Relaxed structures from a DFT study of a Si dangling bond (backed by three O) near the interface of SiO2 on Si0.75Ge0.25(110) strained to Si

They can include metastable forms and reference structures, such as a clean host or a free molecule. Learned potentials proposed many of the starting structures, and made any amorphous part.

A reaction's end (Ge24H8O74Si128), relaxed in r2SCAN:
234
Lattice="10.8886 0 0 0 11.5491 0 -0.1192 0.8476 31.2664" pbc="T T T"
Si 1.508 4.118 0.545
Si 1.496 0.341 0.638
Si 7.933 2.175 0.65
Si 7.964 6.098 0.634
Si 2.861 6.058 0.68
Si 1.46 7.918 0.659
Si 2.725 9.898 0.712
Si 2.9 2.223 0.777
Si 6.684 4.151 0.842
Si 8.061 9.941 0.821
Si 6.63 0.229 0.854
Si 6.697 8.046 0.851
Si 0.002 0.316 2.516
Si 9.496 2.216 2.465
Si 0.018 4.136 2.456
Si 9.492 6.04 2.467
Ge 0.012 7.966 2.577
Si 9.536 9.938 2.628
Si 4.022 6.06 2.716
Si 3.986 9.919 2.7
Si 5.344 0.263 2.784
Si 4.044 2.198 2.791
Ge 5.402 4.139 2.814
Ge 5.386 8.005 2.802
Si 8.158 2.206 4.471
Si 1.28 4.171 4.492
Si 8.198 6.056 4.497
Si 1.235 0.282 4.55
Si 6.781 0.302 4.619
Ge 2.61 2.212 4.648
Si 2.662 6.057 4.607
Si 1.295 7.955 4.615
Ge 2.64 9.914 4.641
Ge 8.18 9.916 4.608
Si 6.854 4.142 4.663
Si 6.821 7.957 4.674
Si 10.847 0.255 6.515
Ge 9.462 2.179 6.485
Ge -0.025 4.16 6.497
Si 4.076 6.052 6.507
Si 9.493 6.097 6.469
Si 5.453 0.267 6.561
Ge 4.072 2.218 6.594
Si 5.466 4.154 6.558
Si 5.43 7.98 6.572
Si 10.858 7.989 6.554
Si 4.078 9.908 6.566
Si 9.507 9.899 6.585
Ge 8.12 6.069 8.427
Ge 1.341 0.275 8.475
Si 6.785 0.273 8.492
Si 2.698 2.228 8.535
Si 8.12 2.197 8.471
Si 1.33 4.114 8.482
Si 6.77 4.11 8.496
Ge 2.713 6.057 8.476
Si 1.333 8.003 8.481
Si 6.745 8.013 8.526
Si 2.734 9.882 8.504
Si 8.141 9.906 8.501
Si 9.484 2.193 10.396
Si -0.016 4.092 10.411
Si 4.072 6.09 10.433
Ge 9.539 6.068 10.403
Si 0.013 8.024 10.436
Si 9.509 9.906 10.417
Si -0.038 11.826 10.441
Ge 5.402 11.821 10.447
Si 4.008 2.208 10.469
Ge 5.413 4.13 10.462
Si 5.425 7.992 10.479
Si 4.031 9.869 10.472
Si 8.13 2.196 12.325
Si 2.675 2.192 12.399
Si 1.315 4.106 12.354
Si 6.779 4.098 12.416
Ge 2.673 6.068 12.356
Ge 8.132 6.057 12.39
Si 1.304 8.024 12.412
Si 6.741 7.996 12.434
Si 2.703 9.904 12.421
Ge 8.159 9.903 12.391
Si 1.34 11.81 12.362
Si 6.772 11.838 12.403
Si 4.054 2.175 14.308
Ge 9.517 2.219 14.257
Si 5.423 4.076 14.335
Si 0.005 4.154 14.3
Ge 4.096 6.069 14.336
Si 9.526 6.066 14.315
Si 5.415 11.828 14.325
Si -0.031 7.983 14.36
Si 5.422 8.035 14.391
Si 4.028 9.922 14.393
Si 9.483 9.869 14.38
Ge 0.014 11.784 14.352
Si 1.453 4.101 16.159
Ge 8.076 6.054 16.207
Si 2.775 2.17 16.266
Ge 8.199 2.194 16.276
Si 6.737 4.091 16.273
Si 2.725 6.036 16.271
Si 8.076 9.911 16.267
Si 1.353 11.849 16.339
Si 6.751 11.829 16.257
Ge 1.303 7.974 16.37
Si 6.69 8.02 16.382
Si 2.71 9.922 16.384
Si 0.186 4.195 18.077
Si 9.514 5.939 18.066
Si 4.108 2.179 18.22
Si 9.665 2.325 18.186
Si 5.438 4.107 18.244
Si 4.032 5.99 18.21
Si 9.409 9.973 18.178
Si 5.449 11.798 18.216
Si 10.661 7.975 18.259
Si -0.033 11.811 18.264
Si 5.296 7.942 18.36
Si 4.005 9.97 18.388
H 3.183 2.167 19.394
O 8.622 2.749 19.394
O 8.6 5.501 19.374
O 1.044 4.338 19.495
O 6.438 11.742 19.532
O 6.381 4.107 19.605
O 3.1 5.992 19.567
O 8.536 10.122 19.574
O 0.858 11.577 19.63
O 6.142 7.668 19.769
O 3.129 10.264 19.768
Si 7.96 4.124 19.948
Si 1.912 5.338 20.438
Si 0.278 7.922 20.539
Si 7.425 10.874 20.471
Si 1.775 10.645 20.589
O 1.01 6.547 21.021
O 1.079 9.251 21.017
H 9.844 7.957 21.192
Si 6.147 8.176 21.301
O 6.644 9.716 21.291
O 8.264 4.119 21.509
O 8.07 11.913 21.524
O 2.51 4.508 21.675
O 4.667 8.153 21.975
O 1.97 11.467 21.956
O 7.051 7.211 22.258
O 3.097 2.103 22.617
O 4.959 3.982 22.594
Si 3.362 3.693 22.752
Si 7.685 0.828 23.029
O 6.579 1.997 23.044
Si 8.737 4.59 22.959
O 9.215 6.145 23.029
Si 2.082 0.974 23.172
O 9.99 3.717 23.454
Si 8.136 7.274 23.478
Si 6.085 3.413 23.63
Si 4.498 8.295 23.581
O 0.701 1.672 23.652
O 8.47 8.86 23.663
O 9.018 1.293 23.786
O 7.387 4.357 23.846
O 7.032 11.12 23.763
O 3.303 9.297 23.937
Si 10.209 2.289 24.186
O 4.122 6.844 24.214
O 5.882 8.849 24.214
O 2.929 4.074 24.276
Si 7.259 9.684 24.412
H 0.564 8.999 24.525
O 2.658 11.757 24.48
O 0.852 9.893 24.718
Si 2.422 10.219 24.93
O 7.833 6.851 25.038
O 5.339 3.315 25.073
Si 3.881 3.816 25.572
O 10.123 2.561 25.795
Si 3.613 6.708 25.752
O 2.012 7.003 25.841
H 10.176 11.035 25.814
O 7.567 9.879 25.982
O 10.295 7.176 26.119
H 9.869 11.587 26.202
O 9.069 4.909 26.348
O 3.972 5.245 26.339
Si 8.814 6.506 26.282
O 6.694 0.824 26.392
O 3.233 2.696 26.521
O 2.86 9.992 26.479
O 4.397 7.847 26.576
H 7.162 1.552 26.829
Si 0.812 7.064 26.923
Si 9.476 3.474 26.959
Si 6.777 10.887 26.989
O 5.302 10.297 27.169
Si 4.082 9.279 27.268
O 8.128 2.825 27.633
O 8.14 7.072 27.634
O 1.355 1.331 27.814
O 0.892 5.769 27.864
O 1.016 8.318 27.906
Si 2.64 2.295 27.954
O 10.469 3.615 28.23
O 7.475 10.874 28.449
O 9.843 12.065 28.612
O 2.173 3.645 28.73
O 9.687 9.447 28.71
O 3.74 1.507 28.847
Si 0.799 4.491 28.825
O 3.857 8.9 28.832
O 7.398 4.984 28.926
Si 7.457 3.391 29.014
Si 7.432 6.587 28.995
Si 0.527 12.149 28.989
O 5.937 2.867 29.08
O 5.922 7.168 29.086
Si 0.359 9.203 29.067
O 1.106 10.641 29.142
Si 8.924 10.818 29.11
Si 4.762 8.011 29.846
Si 4.803 2.084 29.917
O 8.316 2.938 30.32
O 8.32 7.015 30.295
O 0.663 1.359 30.415
O 0.555 4.908 30.369
O 0.474 8.535 30.533
O 3.778 7.002 30.651
O 8.848 10.886 30.717
O 5.526 0.925 30.781
H 3.552 10.765 30.839
O 4.003 3.07 30.921
O 5.505 9.022 30.865
H 5.592 5.04 30.989

A reaction's end (Ge24H8O74Si128), relaxed in r2SCAN:
234
Lattice="10.8886 0 0 0 11.5491 0 -0.1192 0.8476 31.2664" pbc="T T T"
Si 1.522 0.328 0.642
Si 7.957 2.156 0.64
Si 1.511 4.084 0.568
Si 7.968 6.089 0.626
Si 1.483 7.895 0.623
Si 2.86 6.015 0.717
Si 2.743 9.879 0.697
Si 6.642 0.218 0.844
Si 2.927 2.209 0.784
Si 6.706 4.131 0.833
Si 6.691 8.033 0.819
Si 8.073 9.929 0.804
Si 0.012 0.292 2.511
Si 9.505 2.191 2.466
Si 0.015 4.114 2.463
Si 9.499 6.026 2.458
Ge 0.026 7.949 2.547
Si 9.538 9.915 2.622
Si 4.033 6.047 2.738
Si 3.995 9.905 2.692
Si 5.361 0.244 2.779
Si 4.068 2.183 2.795
Ge 5.418 4.126 2.807
Ge 5.4 7.995 2.79
Si 1.244 0.265 4.546
Si 8.164 2.187 4.469
Si 1.288 4.154 4.492
Si 8.208 6.043 4.492
Si 6.791 0.282 4.618
Ge 2.619 2.195 4.643
Si 2.668 6.042 4.619
Si 1.301 7.941 4.599
Ge 2.65 9.897 4.634
Ge 8.192 9.897 4.607
Si 6.866 4.127 4.658
Si 6.828 7.942 4.668
Si 10.855 0.24 6.513
Ge 9.469 2.164 6.483
Ge -0.018 4.144 6.496
Si 4.082 6.037 6.514
Si 9.501 6.084 6.465
Si -0.021 7.975 6.544
Si 5.459 0.251 6.559
Ge 4.078 2.203 6.591
Si 5.473 4.139 6.553
Si 5.436 7.966 6.568
Si 4.083 9.892 6.562
Si 9.516 9.884 6.584
Ge 8.125 6.056 8.422
Ge 1.346 0.262 8.475
Si 6.79 0.259 8.49
Si 2.703 2.215 8.532
Si 8.125 2.183 8.469
Si 1.335 4.101 8.482
Si 6.775 4.096 8.492
Ge 2.717 6.044 8.479
Si 1.338 7.99 8.475
Si 6.75 8 8.524
Si 2.738 9.868 8.501
Si 8.146 9.893 8.499
Si 9.488 2.181 10.395
Si -0.013 4.08 10.41
Si 4.076 6.079 10.433
Ge 9.542 6.056 10.4
Si 0.016 8.013 10.43
Si 9.513 9.894 10.416
Si -0.034 11.814 10.441
Ge 5.405 11.809 10.445
Si 4.012 2.196 10.467
Ge 5.417 4.119 10.459
Si 5.429 7.981 10.478
Si 4.035 9.857 10.47
Si 8.131 2.185 12.324
Si 2.678 2.181 12.398
Si 1.317 4.095 12.353
Si 6.78 4.087 12.415
Ge 8.133 6.047 12.387
Ge 2.675 6.058 12.353
Si 1.306 8.014 12.408
Si 6.742 7.987 12.436
Si 2.706 9.894 12.42
Ge 8.16 9.893 12.388
Si 1.342 11.8 12.364
Si 6.773 11.828 12.403
Si 4.052 2.164 14.31
Ge 9.515 2.21 14.258
Si 0.004 4.145 14.298
Si 5.422 4.065 14.334
Ge 4.098 6.06 14.33
Si 9.527 6.058 14.311
Si 5.417 11.819 14.326
Si -0.031 7.975 14.356
Si 5.424 8.028 14.396
Si 4.028 9.914 14.393
Si 9.484 9.861 14.376
Ge 0.013 11.776 14.354
Si 1.45 4.091 16.157
Ge 8.077 6.049 16.204
Si 2.77 2.159 16.268
Ge 8.197 2.187 16.278
Si 6.736 4.087 16.272
Si 2.721 6.027 16.257
Si 8.081 9.903 16.265
Si 6.753 11.82 16.26
Ge 1.303 7.967 16.366
Si 6.691 8.016 16.39
Si 2.705 9.919 16.382
Si 1.341 11.84 16.35
Si 0.185 4.186 18.076
Si 9.516 5.934 18.061
Si 4.107 2.176 18.219
Si 9.659 2.318 18.192
Si 5.432 4.108 18.239
Si 4.026 5.992 18.191
Si 9.4 9.954 18.184
Si 5.449 11.794 18.218
Si 10.668 7.965 18.261
Si -0.047 11.801 18.284
Si 5.281 7.944 18.361
Si 3.996 9.973 18.386
H 3.183 2.163 19.394
O 8.617 2.752 19.397
O 8.593 5.504 19.366
O 1.045 4.33 19.494
O 3.078 6.016 19.537
O 6.435 11.735 19.538
O 6.374 4.11 19.602
O 8.493 10.063 19.563
O 0.844 11.576 19.653
O 6.077 7.664 19.799
O 3.122 10.275 19.767
Si 7.953 4.129 19.943
Si 1.917 5.338 20.423
Si 0.283 7.912 20.544
Si 7.407 10.842 20.469
Si 1.772 10.641 20.601
O 1.009 6.532 21.028
O 1.083 9.242 21.022
H 9.846 7.952 21.189
Si 6.058 8.188 21.325
O 6.6 9.715 21.307
O 8.258 4.134 21.505
O 8.097 11.86 21.513
O 2.56 4.508 21.637
O 4.562 8.219 21.969
O 1.966 11.452 21.978
O 6.926 7.205 22.302
O 3.162 2.088 22.532
O 5.011 3.98 22.567
Si 3.415 3.678 22.699
Si 8.748 4.619 22.943
Si 7.757 0.829 23.008
O 6.661 2.009 23.01
O 9.165 6.19 23.002
Si 2.151 0.991 23.158
O 10.035 3.775 23.415
Si 8.059 7.282 23.476
Si 6.131 3.405 23.605
Si 4.378 8.342 23.579
O 8.366 8.872 23.644
O 9.135 1.314 23.677
O 0.8 1.739 23.663
O 7.081 11.182 23.821
O 7.422 4.356 23.858
O 3.124 9.263 23.985
Si 10.278 2.344 24.136
O 2.962 4.024 24.224
O 4.079 6.859 24.182
O 5.744 8.973 24.184
Si 7.174 9.705 24.418
O 2.782 11.805 24.462
H 0.434 9.335 24.867
O 5.368 3.26 25.038
O 7.788 6.862 25.04
Si 2.473 10.316 25.035
O 0.854 10.178 25.057
Si 3.907 3.777 25.525
Si 3.575 6.671 25.716
O 10.152 2.606 25.751
O 1.968 6.93 25.815
O 7.465 9.792 25.991
O 10.266 7.226 26.114
O 9.089 4.953 26.322
O 3.979 5.209 26.276
Si 8.789 6.546 26.275
H 9.164 11.792 26.325
O 8.251 12.102 26.294
O 3.264 2.665 26.485
O 3.09 10.102 26.522
O 4.34 7.784 26.57
H 5.996 12.028 26.587
H 8.221 1.364 26.838
Si 9.522 3.532 26.927
Si 0.791 7.093 26.907
Si 6.754 10.854 27.043
Si 4.133 9.179 27.364
O 8.191 2.848 27.611
O 8.115 7.086 27.634
O 5.505 9.924 27.56
O 1.381 1.361 27.808
O 1.029 8.405 27.805
Si 2.668 2.325 27.932
O 0.851 5.865 27.937
O 10.522 3.648 28.187
O 7.506 10.971 28.5
O 9.9 12.073 28.591
O 2.214 3.707 28.661
O 9.717 9.481 28.704
O 3.758 1.538 28.836
Si 0.829 4.529 28.82
O 7.456 4.97 28.915
O 3.719 8.707 28.876
Si 7.495 3.378 29
Si 7.429 6.573 28.995
Si 0.398 9.227 29.03
Si 0.577 12.167 28.991
O 5.973 2.862 29.069
O 5.899 7.087 29.105
O 1.152 10.66 29.14
Si 8.955 10.85 29.128
Si 4.825 2.098 29.91
Si 4.733 7.919 29.871
O 8.346 2.913 30.308
O 8.321 7.016 30.287
O 0.701 1.377 30.414
O 0.58 4.867 30.38
O 0.535 8.51 30.472
O 3.822 6.886 30.73
O 8.92 10.909 30.739
O 5.528 0.932 30.778
O 5.478 8.975 30.849
H 3.577 10.76 30.83
O 4.016 3.082 30.911
H 5.625 5.004 30.974

A reaction's end (Ge24H8O74Si128), relaxed in r2SCAN:
234
Lattice="10.8886 0 0 0 11.5491 0 -0.1192 0.8476 31.2664" pbc="T T T"
Si 1.507 0.357 0.622
Si 1.473 4.136 0.569
Si 7.989 6.129 0.634
Si 7.972 2.203 0.673
Si 2.866 6.051 0.683
Si 1.488 7.925 0.652
Si 2.738 9.915 0.719
Si 2.88 2.27 0.793
Si 6.72 4.177 0.845
Si 6.699 8.06 0.845
Si 8.044 9.975 0.794
Si 6.644 0.297 0.922
Si 0.019 0.329 2.511
Si 9.522 2.235 2.484
Si 0.015 4.165 2.483
Si 9.498 6.066 2.477
Ge 0.02 7.989 2.561
Si 9.532 9.959 2.604
Si 4.035 6.061 2.714
Si 3.996 9.931 2.709
Si 5.354 0.273 2.834
Si 4.053 2.207 2.795
Ge 5.419 4.145 2.809
Ge 5.391 8.014 2.799
Si 1.246 0.292 4.549
Si 8.169 2.216 4.48
Si 1.292 4.187 4.504
Si 8.201 6.071 4.501
Si 2.673 6.072 4.605
Si 1.302 7.97 4.606
Ge 2.65 9.924 4.647
Ge 8.191 9.926 4.6
Si 6.795 0.313 4.653
Ge 2.618 2.224 4.651
Si 6.864 4.151 4.664
Si 6.825 7.971 4.673
Si 10.855 0.262 6.513
Ge 9.473 2.188 6.49
Ge -0.017 4.17 6.503
Si 4.084 6.063 6.506
Si 9.499 6.106 6.471
Si -0.021 7.996 6.549
Si 5.46 0.275 6.583
Ge 4.079 2.226 6.598
Si 5.472 4.163 6.557
Si 5.437 7.991 6.574
Si 4.084 9.916 6.573
Si 9.517 9.906 6.579
Ge 8.126 6.074 8.428
Ge 1.347 0.279 8.475
Si 6.794 0.278 8.505
Si 2.703 2.233 8.536
Si 8.127 2.202 8.473
Si 1.337 4.12 8.486
Si 6.776 4.115 8.495
Ge 2.72 6.063 8.475
Si 1.34 8.007 8.478
Si 6.752 8.018 8.526
Si 2.739 9.886 8.507
Si 8.149 9.91 8.497
Si 9.491 2.195 10.396
Si -0.011 4.094 10.413
Si 4.078 6.092 10.431
Ge 9.544 6.069 10.403
Si 0.019 8.025 10.432
Si 9.516 9.906 10.413
Si -0.033 11.827 10.439
Si 4.013 2.209 10.47
Ge 5.418 4.131 10.46
Si 5.431 7.994 10.479
Si 4.037 9.869 10.474
Ge 5.406 11.821 10.455
Si 8.134 2.193 12.322
Si 2.679 2.189 12.398
Si 1.32 4.103 12.354
Si 6.784 4.095 12.414
Ge 2.678 6.066 12.352
Ge 8.136 6.054 12.389
Si 1.308 8.02 12.408
Si 6.746 7.994 12.434
Si 2.707 9.901 12.421
Ge 8.164 9.9 12.384
Si 1.345 11.807 12.36
Si 6.777 11.835 12.407
Si 4.057 2.167 14.306
Ge 9.52 2.212 14.253
Si 0.007 4.147 14.297
Si 5.426 4.068 14.33
Ge 4.101 6.062 14.329
Si 9.529 6.059 14.314
Ge 0.017 11.778 14.349
Si 5.419 11.821 14.327
Si -0.028 7.977 14.355
Si 5.426 8.029 14.39
Si 4.032 9.916 14.392
Si 9.487 9.862 14.372
Si 1.456 4.088 16.153
Ge 8.075 6.044 16.204
Si 2.78 2.159 16.264
Ge 8.199 2.184 16.269
Si 6.737 4.082 16.268
Si 2.725 6.024 16.258
Si 8.079 9.901 16.256
Si 1.356 11.84 16.336
Si 6.753 11.818 16.259
Ge 1.308 7.963 16.362
Si 6.692 8.011 16.382
Si 2.713 9.914 16.381
Si 0.187 4.177 18.069
Si 9.514 5.921 18.061
Si 4.112 2.167 18.22
Si 9.665 2.308 18.176
Si 5.436 4.098 18.237
Si 4.027 5.98 18.197
Si 10.664 7.955 18.245
Si 9.418 9.953 18.16
Si 5.454 11.783 18.22
Si -0.031 11.796 18.261
Si 5.288 7.93 18.354
Si 4.002 9.96 18.389
H 3.185 2.156 19.392
O 8.616 2.732 19.378
O 8.606 5.484 19.373
O 1.047 4.316 19.486
O 3.087 5.991 19.549
O 8.536 10.087 19.55
O 6.444 11.718 19.537
O 6.38 4.1 19.597
O 0.854 11.564 19.631
O 6.112 7.64 19.772
O 3.124 10.252 19.767
Si 7.959 4.106 19.939
Si 1.908 5.326 20.424
Si 0.266 7.901 20.527
Si 7.438 10.84 20.459
Si 1.766 10.623 20.588
O 0.996 6.524 21.01
O 1.069 9.227 21.002
H 9.828 7.935 21.172
Si 6.131 8.153 21.301
O 6.662 9.681 21.28
O 8.261 4.084 21.499
O 8.11 11.872 21.505
O 2.52 4.506 21.66
O 4.654 8.175 21.984
O 1.949 11.426 21.966
O 7.016 7.162 22.252
O 3.073 2.079 22.55
O 4.962 3.937 22.567
Si 3.363 3.659 22.718
Si 7.704 0.787 23.006
O 6.619 1.974 23.001
Si 8.729 4.549 22.952
O 9.205 6.104 23.013
Si 2.089 0.952 23.163
O 9.967 3.656 23.451
Si 8.122 7.232 23.453
Si 6.09 3.37 23.6
Si 4.479 8.287 23.593
O 8.458 8.821 23.599
O 0.712 1.64 23.678
O 7 11.087 23.708
O 9.03 1.211 23.805
O 7.376 4.332 23.837
O 3.265 9.265 23.971
Si 10.204 2.237 24.197
O 4.092 6.814 24.178
O 5.875 8.828 24.233
O 2.931 4.008 24.25
Si 7.269 9.659 24.363
O 2.732 11.766 24.458
H 0.425 9.192 24.768
O 0.842 10.054 24.818
O 5.34 3.237 25.037
O 7.826 6.832 25.021
Si 2.441 10.251 24.959
Si 3.889 3.749 25.541
Si 3.578 6.632 25.709
O 10.097 2.519 25.803
O 1.975 6.894 25.828
O 7.704 9.909 25.898
O 10.277 7.186 26.096
O 9.07 4.894 26.338
O 3.983 5.182 26.293
Si 8.806 6.493 26.266
O 6.631 0.775 26.409
O 3.248 2.652 26.518
O 2.92 10.003 26.493
O 4.349 7.753 26.553
H 7.12 1.501 26.823
Si 0.787 7.055 26.91
Si 6.83 10.819 26.931
Si 9.456 3.452 26.957
O 5.416 10.088 27.017
Si 4.118 9.198 27.227
O 8.106 2.81 27.637
O 8.135 7.068 27.618
O 1.367 1.347 27.817
O 1.047 8.345 27.839
O 0.774 5.819 27.927
Si 2.629 2.337 27.959
O 10.443 3.598 28.232
O 7.516 10.801 28.395
O 9.869 12.026 28.555
O 2.143 3.712 28.67
O 9.731 9.418 28.726
Si 0.747 4.505 28.836
O 3.888 8.839 28.795
O 3.713 1.614 28.918
Si 7.474 3.39 29.032
O 7.499 4.983 28.959
Si 7.466 6.585 29
Si 0.414 9.198 29.041
H 4.771 11.179 29.014
Si 0.54 12.143 28.975
O 5.93 2.941 29.104
O 5.937 7.114 29.093
O 1.143 10.643 29.127
Si 8.95 10.79 29.084
H 5.299 10.938 29.463
Si 4.771 7.964 29.836
Si 4.776 2.224 29.97
O 8.318 2.899 30.334
O 8.341 7.057 30.294
O 0.649 1.349 30.407
O 0.518 4.876 30.395
O 0.556 8.515 30.497
O 3.774 6.972 30.645
O 8.829 10.91 30.685
O 5.464 1.116 30.915
O 3.954 3.249 30.913
O 5.505 8.982 30.857
H 3.572 10.768 30.856
H 5.64 5.06 30.984

A reaction's end (Ge24H8O74Si128), relaxed in HSE06:
234
Lattice="10.8886 0 0 0 11.5491 0 -0.1192 0.8476 31.2664" pbc="T T T"
Si 1.506 4.066 0.584
Si 1.453 7.898 0.61
Si 1.537 0.326 0.67
Si 7.957 2.158 0.724
Si 2.826 6.012 0.737
Si 7.97 6.1 0.658
Si 2.737 9.868 0.723
Si 2.933 2.207 0.818
Si 6.684 8.033 0.849
Si 8.044 9.943 0.777
Si 6.625 0.23 0.895
Si 6.713 4.138 0.871
Si 0.011 0.291 2.525
Si 9.508 2.189 2.521
Si 0.008 4.112 2.476
Si 9.499 6.025 2.481
Ge 0.024 7.948 2.556
Si 9.535 9.916 2.588
Si 3.981 9.904 2.719
Si 5.34 0.245 2.815
Si 4.071 2.192 2.823
Ge 5.409 4.144 2.833
Si 4.008 6.057 2.756
Ge 5.386 7.998 2.813
Si 8.153 2.188 4.498
Si 1.282 4.161 4.501
Si 8.207 6.045 4.506
Si 1.236 0.263 4.559
Si 6.787 0.28 4.634
Si 2.66 6.047 4.639
Si 1.293 7.943 4.612
Ge 8.192 9.899 4.588
Ge 2.608 2.198 4.657
Si 6.863 4.135 4.679
Si 6.827 7.943 4.681
Ge 2.641 9.897 4.659
Si 10.848 0.24 6.52
Ge 9.464 2.165 6.501
Ge -0.024 4.148 6.503
Si 4.083 6.041 6.523
Si 9.498 6.089 6.472
Si 5.458 0.25 6.571
Ge 4.078 2.204 6.598
Si 5.47 4.143 6.566
Si 5.436 7.969 6.579
Si 10.861 7.98 6.551
Si 4.085 9.893 6.577
Si 9.511 9.886 6.575
Ge 8.121 6.06 8.424
Ge 1.347 0.262 8.477
Si 6.791 0.26 8.495
Si 2.702 2.217 8.536
Si 8.121 2.185 8.481
Si 1.336 4.103 8.483
Si 6.773 4.098 8.5
Ge 2.716 6.048 8.483
Si 1.338 7.995 8.475
Si 6.748 8.005 8.53
Si 2.739 9.868 8.509
Si 8.145 9.895 8.492
Si 9.49 2.182 10.398
Si -0.012 4.079 10.406
Si 4.079 6.084 10.434
Ge 9.546 6.059 10.394
Si 0.019 8.018 10.426
Si 9.515 9.896 10.404
Si -0.035 11.815 10.44
Ge 5.403 11.809 10.446
Si 4.01 2.197 10.467
Ge 5.415 4.12 10.463
Si 5.43 7.985 10.482
Si 4.035 9.856 10.474
Si 8.135 2.186 12.321
Si 1.32 4.096 12.343
Si 2.676 2.182 12.392
Si 6.786 4.087 12.412
Ge 8.135 6.05 12.377
Ge 2.675 6.062 12.35
Si 1.308 8.019 12.399
Si 6.745 7.99 12.435
Si 2.707 9.896 12.419
Ge 8.165 9.895 12.376
Si 1.345 11.8 12.358
Si 6.778 11.83 12.396
Si 4.058 2.164 14.293
Ge 9.523 2.21 14.25
Si 0.009 4.148 14.283
Si 5.425 4.064 14.323
Ge 4.108 6.063 14.321
Si 9.535 6.062 14.294
Si -0.024 7.977 14.344
Si 5.419 11.819 14.311
Si 5.428 8.035 14.393
Si 4.031 9.917 14.387
Si 9.489 9.859 14.362
Ge 0.021 11.775 14.35
Si 1.467 4.092 16.127
Si 2.735 6.028 16.25
Ge 8.07 6.056 16.172
Si 8.083 9.905 16.242
Si 6.751 11.816 16.24
Si 2.785 2.162 16.251
Ge 8.197 2.183 16.265
Si 6.744 4.085 16.252
Ge 1.316 7.967 16.348
Si 1.359 11.844 16.34
Si 6.69 8.023 16.389
Si 2.715 9.92 16.376
Si 0.184 4.189 18.027
Si 9.52 5.938 18.014
Si 9.421 9.962 18.145
Si 4.125 2.179 18.196
Si 9.67 2.321 18.167
Si 5.457 4.105 18.223
Si 4.043 5.982 18.185
Si 10.67 7.966 18.227
Si 5.448 11.787 18.197
Si -0.028 11.808 18.268
Si 5.283 7.943 18.372
Si 3.991 9.973 18.39
O 8.604 5.511 19.317
H 3.201 2.17 19.367
O 8.654 2.764 19.384
O 1.036 4.337 19.443
O 3.1 5.977 19.53
O 8.517 10.075 19.518
O 6.443 11.725 19.503
O 6.406 4.103 19.576
O 0.847 11.584 19.646
O 6.075 7.658 19.808
O 3.115 10.283 19.767
Si 7.984 4.141 19.917
Si 1.907 5.324 20.386
Si 7.437 10.853 20.427
Si 0.278 7.903 20.509
Si 1.759 10.639 20.595
O 1.019 6.531 20.982
O 1.067 9.236 20.989
H 9.847 7.928 21.164
Si 6.109 8.199 21.326
O 6.654 9.716 21.266
O 8.131 11.885 21.445
O 8.309 4.178 21.47
O 2.502 4.467 21.603
O 4.633 8.247 22.007
O 1.915 11.414 22.002
O 6.988 7.242 22.313
O 3.12 2.049 22.503
O 4.959 3.947 22.489
Si 3.368 3.639 22.65
Si 7.769 0.833 22.947
O 6.702 2.041 22.902
Si 8.734 4.623 22.94
O 9.184 6.183 23.045
Si 2.123 0.965 23.168
Si 6.11 3.406 23.504
O 9.958 3.717 23.451
Si 8.091 7.291 23.518
O 9.166 1.212 23.637
Si 4.446 8.346 23.611
O 0.784 1.714 23.693
O 8.412 8.881 23.699
O 7.019 11.158 23.65
O 7.347 4.409 23.775
O 3.226 9.305 24.013
Si 10.239 2.285 24.161
O 2.924 3.991 24.175
O 4.078 6.869 24.181
O 5.814 8.934 24.263
Si 7.207 9.762 24.387
O 2.782 11.795 24.468
H 0.461 9.785 24.567
O 5.322 3.212 24.929
O 7.801 6.852 25.069
Si 2.583 10.312 25.104
O 1.013 9.989 25.321
Si 3.878 3.741 25.461
H 6.41 1.778 25.631
O 7.318 1.471 25.699
Si 3.54 6.63 25.693
O 10.118 2.545 25.769
O 1.946 6.899 25.814
O 7.525 10.058 25.931
O 3.967 5.162 26.211
O 10.249 7.148 26.166
O 9.035 4.885 26.348
Si 8.775 6.483 26.311
H 7.617 1.861 26.531
O 3.293 2.631 26.455
O 4.302 7.693 26.604
O 3.3 10.128 26.558
H 5.638 11.766 26.686
Si 0.787 7.096 26.921
Si 9.535 3.479 26.955
Si 6.609 10.754 27.077
Si 4.187 9.067 27.418
O 8.258 2.825 27.742
O 8.085 7.044 27.657
O 5.674 9.586 27.676
O 1.453 1.357 27.836
O 0.993 8.41 27.824
Si 2.724 2.335 27.926
O 0.912 5.894 27.98
O 10.602 3.654 28.147
O 7.561 11.219 28.293
O 2.279 3.726 28.629
O 9.945 12.152 28.604
O 9.681 9.56 28.673
O 3.841 1.579 28.817
Si 0.887 4.533 28.81
O 3.72 8.647 28.918
O 7.54 4.962 29.029
Si 7.441 6.557 29.046
Si 0.35 9.258 29.021
Si 8.943 10.959 29.042
Si 0.615 12.183 29.003
Si 7.563 3.374 29.105
O 1.147 10.663 29.141
O 6.03 2.893 29.157
O 5.893 7.011 29.168
Si 4.852 2.128 29.946
Si 4.737 7.863 29.92
O 8.32 7.061 30.323
O 0.752 1.374 30.433
O 8.393 2.903 30.417
O 0.623 4.825 30.377
O 0.469 8.561 30.479
O 8.764 10.965 30.643
O 5.524 0.952 30.821
O 3.818 6.851 30.781
O 4.002 3.087 30.93
O 5.478 8.939 30.872
H 3.581 10.757 30.867
H 5.632 4.985 31.015
